DFT-r2SCAN run on Cu6PbWTe8 in F-43m finished: mass per unit volume = 6.722 g/cm^3, mean nearest-neighbour (NN) spacing = 2.596 Å, lattice parameter a = 12.10 Å, ⟨d⟩ from the Te site to its 4 NNs = 2.620 Å
DFT-r2SCAN run on In3Ga4BP8 in P3m1 finished: mass per unit volume = 4.319 g/cm^3, mean nearest-neighbour (NN) spacing = 2.339 Å, lattice parameter a = 3.886 Å, cell parameter along the c axis = 25.92 Å, d_avg (P site to first-shell neighbours) = 2.402 Å
DFT-HSE06 run on Hf2ZrSiC4 in P3m1, ordered, space group P3m1, 10% unlike pairs finished: mass per unit volume = 7.461 g/cm^3, mean nearest-neighbour (NN) spacing = 2.052 Å, lattice parameter a = 3.505 Å, cell parameter along the c axis = 21.94 Å
DFT-r2SCAN run on ZnAl2GeN4 in Pm finished: mass per unit volume = 4.715 g/cm^3, mean nearest-neighbour (NN) spacing = 1.868 Å, lattice parameter a = 5.095 Å, unit cell dimension b = 3.118 Å, cell parameter along the c axis = 5.498 Å, cell angle beta (conventional cell) = 90.02 deg
DFT-r2SCAN run on PdAl2 in Fm-3m, -1% biaxial strain in the (110) plane finished: mass per unit volume = 5.228 g/cm^3, mean nearest-neighbour (NN) spacing = 2.541 Å, minimum distance from Pd to its nearest neighbors = 2.541 Å, longest Pd bond length in the first coordination shell = 2.556 Å, ε⊥ (normal to the (110) plane) = 1.099 %
DFT-PBEsol run on HoFe3B2 in P6/mmm finished: mass per unit volume = 9.206 g/cm^3, mean nearest-neighbour (NN) spacing = 2.201 Å, lattice parameter a = 4.996 Å, cell parameter along the c axis = 2.954 Å, ⟨d⟩ from the Fe site to its 4 NNs = 2.064 Å
DFT-r2SCAN run on MgBi2O6 in Cmmm finished: mass per unit volume = 7.690 g/cm^3, mean nearest-neighbour (NN) spacing = 2.074 Å, lattice parameter a = 6.744 Å, unit cell dimension b = 6.937 Å, cell parameter along the c axis = 9.937 Å
DFT-r2SCAN run on LiLuNiPb in F-43m finished: mass per unit volume = 10.78 g/cm^3, mean nearest-neighbour (NN) spacing = 2.819 Å, lattice parameter a = 6.511 Å, ⟨d⟩ from the Pb site to its 8 NNs = 2.819 Å
DFT-PBEsol run on Ti6Fe5Al in Immm finished: mass per unit volume = 6.359 g/cm^3, mean nearest-neighbour (NN) spacing = 2.524 Å, lattice parameter a = 4.167 Å, unit cell dimension b = 5.955 Å, cell parameter along the c axis = 12.49 Å, d_avg (Fe site to first-shell neighbours) = 2.642 Å
DFT-HSE06 run on Mg2BiSbO6 in R-3 finished: mass per unit volume = 6.289 g/cm^3, mean nearest-neighbour (NN) spacing = 2.035 Å, lattice parameter a = 5.506 Å, cell parameter along the c axis = 14.34 Å, ⟨d⟩ from the Mg site to its 6 NNs = 2.156 Å
DFT-r2SCAN run on MgScCuZn in P42/mmc finished: mass per unit volume = 4.814 g/cm^3, mean nearest-neighbour (NN) spacing = 2.811 Å
DFT-r2SCAN run on In2WBr6 in Fm-3m finished: mass per unit volume = 5.401 g/cm^3, mean nearest-neighbour (NN) spacing = 2.765 Å, lattice parameter a = 10.32 Å, ⟨d⟩ from the In site to its 12 NNs = 3.648 Å
DFT-PBEsol run on IrPt in I41/amd finished: mass per unit volume = 22.16 g/cm^3, mean nearest-neighbour (NN) spacing = 2.736 Å, lattice parameter a = 3.869 Å, cell parameter along the c axis = 7.757 Å, ⟨d⟩ from the Pt site to its 12 NNs = 2.738 Å
DFT-PBEsol run on Ta3MnFe2 in P4/mmm finished: mass per unit volume = 14.08 g/cm^3, mean nearest-neighbour (NN) spacing = 2.624 Å, lattice parameter a = 3.030 Å, cell parameter along the c axis = 9.116 Å, ⟨d⟩ from the Ta site to its 8 NNs = 2.627 Å
DFT-PBEsol run on rutile tin dioxide in P42/mnm finished: mass per unit volume = 6.829 g/cm^3, mean nearest-neighbour (NN) spacing = 2.067 Å, lattice parameter a = 4.773 Å, cell parameter along the c axis = 3.216 Å, ⟨d⟩ from the Sn site to its 6 NNs = 2.071 Å [measured: density 6.85 g/cm³ (rutile), a = 4.738, c = 3.188 Å (rutile, 299 K, X-ray diffraction)]
DFT-r2SCAN run on ε-FeSi in P213 finished: mass per unit volume = 6.532 g/cm^3, mean nearest-neighbour (NN) spacing = 2.254 Å, lattice parameter a = 4.403 Å, ⟨d⟩ from the Fe site to its 13 NNs = 2.518 Å [measured: density 6.1 g/cm³ (300 K), a = 4.495 Å]
DFT-r2SCAN run on gallium antimonate in Pnc2 finished: mass per unit volume = 6.662 g/cm^3, mean nearest-neighbour (NN) spacing = 1.962 Å, lattice parameter a = 5.002 Å, unit cell dimension b = 4.554 Å, cell parameter along the c axis = 5.591 Å, ⟨d⟩ from the Sb site to its 6 NNs = 1.986 Å [measured: GaSbO4 (rutile, P42/mnm): density 6.54 g/cm³]
DFT-PBEsol run on CuAuAgSn2 in P3m1 finished: mass per unit volume = 10.12 g/cm^3, mean nearest-neighbour (NN) spacing = 2.697 Å, lattice parameter a = 4.542 Å, cell parameter along the c axis = 5.563 Å, ⟨d⟩ from the Cu site to its 11 NNs = 2.888 Å
DFT-PBEsol run on Co2Pt2Ni in Imm2 finished: mass per unit volume = 15.08 g/cm^3, mean nearest-neighbour (NN) spacing = 2.456 Å, lattice parameter a = 2.634 Å, unit cell dimension b = 3.561 Å, cell parameter along the c axis = 13.31 Å, ⟨d⟩ from the Ni site to its 12 NNs = 2.583 Å
DFT-r2SCAN run on Mg2SnSe4 in Fd-3m, +0.8% biaxial strain in the (001) plane finished: mass per unit volume = 4.609 g/cm^3, mean nearest-neighbour (NN) spacing = 2.608 Å, minimum distance from Se to its nearest neighbors = 2.574 Å, longest Se bond length in the first coordination shell = 2.712 Å, ε⊥ (normal to the (001) plane) = -0.985 %
DFT-PBEsol run on NpZn3 in Pm-3m (remark: not the ground state) finished: mass per unit volume = 9.658 g/cm^3, mean nearest-neighbour (NN) spacing = 2.975 Å, lattice parameter a = 4.207 Å, ⟨d⟩ from the Zn site to its 12 NNs = 2.975 Å
HSE06+D3 run on C6H14Fe2N4O4Se2 in P-1 finished: mass per unit volume = 2.200 g/cm^3, mean nearest-neighbour (NN) spacing = 1.198 Å, lattice parameter a = 5.249 Å, unit cell dimension b = 7.440 Å, cell parameter along the c axis = 9.437 Å, d_avg (Se site to first-shell neighbours) = 1.961 Å
DFT-r2SCAN run on IrCo3Si8 in Cmmm finished: mass per unit volume = 6.240 g/cm^3, mean nearest-neighbour (NN) spacing = 2.306 Å, lattice parameter a = 7.608 Å, unit cell dimension b = 10.92 Å, cell parameter along the c axis = 3.803 Å, ⟨d⟩ from the Ir site to its 8 NNs = 2.437 Å
r2SCAN+rVV10 run on WSn2S4Se2 in C2/m finished: mass per unit volume = 5.725 g/cm^3, mean nearest-neighbour (NN) spacing = 2.506 Å, lattice parameter a = 19.74 Å, unit cell dimension b = 3.555 Å, cell parameter along the c axis = 5.847 Å, cell angle beta (conventional cell) = 91.08 deg